First-principles data

Crystal; Symmetry; Functional; G [GPa]; Young's modulus E [GPa]
triclinic CaO₅Si₂; -; r²SCAN; 83; 208
orthorhombic BNi₃; Pnma, No. 62; r²SCAN; 90; 241
B32 InNa; -; r²SCAN; 17; 43
laitakarite (Bi₄Se₃); -; r2SCAN+D4; 19; 47